DFT results

GGA-PBEsol run on CuGa3As2Se2 [P-4m2], Cd substitutional on Cu (CdCu), 1 of 4 replaced finished: calculated E_LUMO − E_HOMO = 0.000 eV
B3PW91 run on glaserite-type Rb3NaRu2O8, neutral native Na interstitial (Na_i), 28-atom supercell finished: calculated E_LUMO − E_HOMO = 1.145 eV, total magnetization of the cell = 7 Bohr magnetons, highest spin magnetic moment among all atomic sites = 1.114 Bohr magnetons
WC run on NaNiSO4F [C2/c] (remark: not the ground state) finished: calculated E_LUMO − E_HOMO = 0.962 eV
DSH run on Ga2Al4AsSb5 [P3m1], Mg substituting for Al (site 2 of 4), 1 in 16 finished: calculated E_LUMO − E_HOMO = 0.000 eV
HISS run on CdCoC2O6 [R-3], N substitutional on O (NO), 1 of 24 replaced finished: calculated E_LUMO − E_HOMO = 3.916 eV, total magnetization of the cell = 13 Bohr magnetons, highest spin magnetic moment among all atomic sites = 2.762 Bohr magnetons
B1WC run on InBiO4 [Cmmm], N substitutional on O (NO) (next to 2 Bi and 1 In), 1 of 16 replaced (remark: doubtful: the moment doesn't fit the electron count, so bands are partly filled on this k-mesh) finished: calculated E_LUMO − E_HOMO = 0.000 eV, total magnetization of the cell = 1.248 Bohr magnetons, highest spin magnetic moment among all atomic sites = 0.758 Bohr magnetons
AK13 run on ordered In0.5Al0.5O [R-3m] finished: calculated E_LUMO − E_HOMO = 0.026 eV
HSEsol+SOC run on Cu3AsS4 [Pmn21] finished: calculated E_LUMO − E_HOMO = 1.277 eV
HSE06 run on In4SnSe8 [R3m], I substitutional on Se (ISe) (next to 3 In), 1 of 16 replaced finished: calculated E_LUMO − E_HOMO = 0.000 eV
HSE06 run on Fr2Ga3 [Fmmm], Sn substitutional on Ga (SnGa) (5-fold site), 1 of 18 replaced finished: calculated E_LUMO − E_HOMO = 0.000 eV
optB88-vdW run on HfMoSb4 [Cm] finished: calculated E_LUMO − E_HOMO = 0.020 eV
HSE06 run on Mn2CoAl [F-43m], Si substitutional on Co (SiCo), 1 of 8 replaced finished: calculated E_LUMO − E_HOMO = 0.000 eV, total magnetization of the cell = 69 Bohr magnetons, highest spin magnetic moment among all atomic sites = 3.947 Bohr magnetons
vdW-DF3-opt1 run on Cd5ZnTe6 [I222], Se substitutional on Te (SeTe) (next to 3 Cd and 1 Zn), 1 of 12 replaced finished: calculated E_LUMO − E_HOMO = 0.034 eV
r²SCAN run on SrTeO4 [C2/c], neutral O vacancy (next to 1 Te), 24-atom cell finished: calculated E_LUMO − E_HOMO = 2.647 eV
GGA-PBEsol run on FeSb4 [C2221] finished: calculated E_LUMO − E_HOMO = 0.194 eV
HSE06 run on Cu2ZnSnSe4 (CZTSe) [I-42m], Rh substitutional on Cu (RhCu), dopant: Rh, 10% finished: calculated E_LUMO − E_HOMO = 0.180 eV, total magnetization of the cell = 2 Bohr magnetons, highest spin magnetic moment among all atomic sites = 1.353 Bohr magnetons
GAM run on Ta3S5 [P1], Cl substituting for S (site 10 of 10), 10% Cl finished: calculated E_LUMO − E_HOMO = 0.000 eV
DD-r2SCANH run on Sn2TiO4 [P42/mbc], As substitutional on Ti (AsTi), 1 of 4 replaced finished: calculated E_LUMO − E_HOMO = 0.000 eV
HSE06 run on Mo2N3 [Cm], neutral interstitial C atom (C_i), 30-atom supercell finished: calculated E_LUMO − E_HOMO = 0.000 eV
TASK run on As2Se3 (arsenic triselenide) [C2/m], Re substitutional on As (ReAs) (6-fold site), 1 of 12 replaced finished: calculated E_LUMO − E_HOMO = 0.147 eV
HSE12s run on SrYF5 [C2/c], Ti substitutional on Y (TiY), 1 of 4 replaced finished: calculated E_LUMO − E_HOMO = 4.914 eV, total magnetization of the cell = 1 Bohr magnetons, highest spin magnetic moment among all atomic sites = 0.833 Bohr magnetons
HSE06 run on In7P6As [P1], Si substituting for P (site 1 of 3), 1 in 18 (remark: doubtful: the run may have ended in a false, metastable or unconverged electronic or spin state) finished: calculated E_LUMO − E_HOMO = 0.000 eV
HSE06 run on Ga5AlAs2Sb4 [Pm], neutral Sb vacancy (site 3 of 4), 24-atom cell finished: calculated E_LUMO − E_HOMO = 0.000 eV
GGA-PBEsol run on MgMoN2 [P63/mmc], Se substituting for N, 1 in 16 finished: calculated E_LUMO − E_HOMO = 0.000 eV
HSE06 run on Y3Sc4N7 [Imm2], Si substitutional on N (SiN) (site 3 of 7), 1 of 14 replaced finished: calculated E_LUMO − E_HOMO = 0.000 eV
r²SCAN run on Ga7AlN5P3 [Pm], neutral native N interstitial (N_i), 32-atom supercell finished: calculated E_LUMO − E_HOMO = 0.018 eV
GGA-PBEsol run on Sr3GeSe4 [Pmn21], neutral Sr vacancy (VSr) (site 2 of 2), 32-atom supercell finished: calculated E_LUMO − E_HOMO = 0.657 eV
GGA-PBEsol run on In4Ga2P3Sb3 [C2] (remark: doubtful: it relaxed to a cell whose proportions differ from the given one's by over 8%) finished: calculated E_LUMO − E_HOMO = 0.094 eV
optB86b-vdW run on cubic indium nitride, Br substitutional on N (BrN), 1 of 16 replaced (remark: doubtful: the moment doesn't fit the electron count, so bands are partly filled on this k-mesh) finished: calculated E_LUMO − E_HOMO = 0.000 eV
RS-DDH run on Cs2LuAgCl6 [Fm-3m], neutral Cl vacancy (VCl), 40-atom supercell finished: calculated E_LUMO − E_HOMO = 2.724 eV, total magnetization of the cell = 1 Bohr magnetons, highest spin magnetic moment among all atomic sites = 0.347 Bohr magnetons
DSH run on Ba2NiTe4O10Cl2 [P-1], neutral Cl vacancy, 38-atom cell finished: calculated E_LUMO − E_HOMO = 2.014 eV, total magnetization of the cell = 3 Bohr magnetons, highest spin magnetic moment among all atomic sites = 1.822 Bohr magnetons
HSE06 run on NbAs [I41md], Cd substituting for Nb, 1 in 18 finished: calculated E_LUMO − E_HOMO = 0.000 eV